[HSE] Si2CN4 (space group Aea2, no. 41), substitutional indium on the carbon site (In_C): distance from the In atom to its nearest neighbour, N (charge -1) = 1.87 Å, displacement of the In atom from the lattice site (charge -1) = 0.95 Å, distance from the In atom to its nearest neighbour, N (charge -2) = 1.99 Å, displacement of the In atom from the lattice site (charge -2) = 1.20 Å, distance from the In atom to its nearest neighbour, N (charge -3) = 1.98 Å, displacement of the In atom from the lattice site (charge -3) = 1.21 Å